First-principles data

DFT-HSE06 gives Ag2 Mg1 Sn1 Te4 in No. 82 a theoretical energy band gap of 1.13 eV.